First-principles data

| compound | system | functional | remark | segregation energy from a substitutional site in bulk Ru (negative if bound) [eV] |
|---|---|---|---|---|
| F solute at the (112̄2)[11̄00] symmetrical tilt grain boundary in hcp Ru | one Ru atom replaced by solute per 0.95 nm² of GB, 0.8 Å from the boundary plane | r²SCAN | this method missed its lab check | -0.98 |